aqueous-phase hydrolysis of the Ge-Si linkage by water in the GeH2(SiH3)-SiH3 cluster representing SiGe, no added explicit water, 1 mol L⁻¹ etchant, direct reaction path bypassing any adduct by ωB97M-V/SMD//B3LYP-D4 (remark: this method missed its lab check) -> Gibbs energy of the reactant complex relative to the separated reactants (25 °C) 10.2 kJ/mol, Gibbs energy of the transition state relative to the separated reactants (Ge-O forms, Ge-Si breaks and H transfer, 25 °C) 214.6 kJ/mol, Gibbs energy of the product complex relative to the separated reactants (25 °C) 20.5 kJ/mol
Si–O bond cleavage in SiF3-OSiH3 (a cluster model of SiO2) by HF in aqueous solution, 1 additional explicit water molecule(s), etchant 1 mol/L, associative pathway by LC-ωPBE-D3(BJ)/SMD//B3LYP-D4 (remark: this method missed its lab check) -> Gibbs energy of the reactant complex relative to the separated reactants (25 °C) 24.1 kJ/mol, Gibbs energy of the first transition state relative to the separated reactants (Si-F forms and H transfer, 25 °C) 35.9 kJ/mol, Gibbs energy of the first intermediate relative to the separated reactants (adduct, 25 °C) 30.4 kJ/mol, Gibbs energy of the second transition state relative to the separated reactants (H transfer, 25 °C) 63.7 kJ/mol, Gibbs energy of the product complex relative to the separated reactants (25 °C) 24.5 kJ/mol
Si-O acid hydrolysis step in wet etching of Ga silicate with aqueous H3O⁺ (cluster model SiF3-OGa(OH)2(H2O)), 3 added explicit waters, c(etchant) = 1 mol/L, along the associative path by r2SCAN-D4/SMD//B3LYP-D4 (remark: this method missed its lab check; includes the metal's uptake of water; the metal may hold too few waters; forms with a further bridge, which can be much lower, were left out) -> Gibbs energy of the reactant complex relative to the separated reactants (25 °C) -20.5 kJ/mol, Gibbs energy of the first transition state relative to the separated reactants (Si-O forms, 25 °C) 11.2 kJ/mol, Gibbs energy of the first intermediate relative to the separated reactants (adduct, 25 °C) -0.8 kJ/mol, Gibbs energy of the second intermediate relative to the separated reactants (adduct, 25 °C) -13.8 kJ/mol, Gibbs energy of the third transition state relative to the separated reactants (2 H transfers, 25 °C) 1.1 kJ/mol, Gibbs energy of the third intermediate relative to the separated reactants (adduct, 25 °C) -8.0 kJ/mol
Si–Si bond scission in Si(SiH3)2F-SiH3 (Si cluster model) by aqueous F⁻ in the presence of NH4⁺, microsolvated by 3 additional H2O, c(preassociated etchant) = 1 mol/L, associative path by ωB97M-V/SMD//B3LYP-D4 (remark: this method missed its lab check) -> Gibbs energy of the reactant complex relative to the separated reactants (25 °C) 2.4 kJ/mol, Gibbs energy of the first transition state relative to the separated reactants (Si-F forms, 25 °C) 48.7 kJ/mol, Gibbs energy of the first intermediate relative to the separated reactants (adduct, 25 °C) 3.1 kJ/mol, Gibbs energy of the second intermediate relative to the separated reactants (with the bond broken and a new group on the center, 25 °C) 67.3 kJ/mol, Gibbs energy of the third transition state relative to the separated reactants (Si-O forms and H transfer, 25 °C) 75.4 kJ/mol, Gibbs energy of the product complex relative to the separated reactants (25 °C) -87.4 kJ/mol
aqueous-phase scission of the Si-C linkage by OH⁻ in the Si(CH3)(OH)2-CH3 cluster representing an organosilicate low-κ dielectric, 3 added explicit waters, c(etchant) = 1 mol/L, along the associative path by ωB97M-V/C-PCM//B3LYP-D4 (remark: this method missed its lab check) -> Gibbs energy of the reactant complex relative to the separated reactants (25 °C) -3.9 kJ/mol, Gibbs energy of the first transition state relative to the separated reactants (Si-O forms, 25 °C) 64.4 kJ/mol, Gibbs energy of the intermediate relative to the separated reactants (adduct, 25 °C) 52.1 kJ/mol, Gibbs energy of the second transition state relative to the separated reactants (Si-C breaks and H transfer, 25 °C) 124.1 kJ/mol, Gibbs energy of the product complex relative to the separated reactants (25 °C) -94.1 kJ/mol
the aqueous cleavage of the Si-N bond of Si(CH3)(OH)2-NHSiH3 (a cluster model of SiCN) by HF with HCl, 3 further explicit waters, etchant at 1 mol/L, its parts already together, associative path by r2SCAN-D4/SMD//B3LYP-D4 (remark: this method missed its lab check) -> Gibbs energy of the reactant complex relative to the separated reactants (25 °C) -0.1 kJ/mol, Gibbs energy of the first transition state relative to the separated reactants (Si-F forms and H transfer, 25 °C) 24.1 kJ/mol, Gibbs energy of the intermediate relative to the separated reactants (adduct, 25 °C) -10.4 kJ/mol, Gibbs energy of the product complex relative to the separated reactants (25 °C) -76.3 kJ/mol
Si nitride Si-N bond cleavage by H2F3⁻ (SiH(OH)2-NHSiH3 cluster, aqueous phase), 3 added explicit waters, c(etchant) = 1 mol/L, along the associative path by ωB97M-V/C-PCM//B3LYP-D4 (remark: this method missed its lab check) -> Gibbs energy of the reactant complex relative to the separated reactants (25 °C) 19.2 kJ/mol, Gibbs energy of the first transition state relative to the separated reactants (Si-F forms and H transfer, 25 °C) 53.3 kJ/mol, Gibbs energy of the intermediate relative to the separated reactants (adduct, 25 °C) -3.4 kJ/mol, Gibbs energy of the product complex relative to the separated reactants (25 °C) -24.4 kJ/mol
OH⁻-induced splitting of Si(GeH3)(SiH3)(OH)-GeH3 (SiGe model cluster) at its Si–Ge bond under aqueous conditions, 3 added explicit waters, c(etchant) = 1 mol/L, along the associative path by ωB97M-V/SMD//B3LYP-D4 (remark: this method missed its lab check) -> Gibbs energy of the reactant complex relative to the separated reactants (25 °C) -15.1 kJ/mol, Gibbs energy of the first transition state relative to the separated reactants (Si-O forms, 25 °C) 42.7 kJ/mol, Gibbs energy of the first intermediate relative to the separated reactants (adduct, 25 °C) 4.0 kJ/mol, Gibbs energy of the second intermediate relative to the separated reactants (with the bond broken and a new group on the center, 25 °C) -19.9 kJ/mol, Gibbs energy of the third transition state relative to the separated reactants (H transfer, 25 °C) -3.4 kJ/mol, Gibbs energy of the product complex relative to the separated reactants (25 °C) -81.3 kJ/mol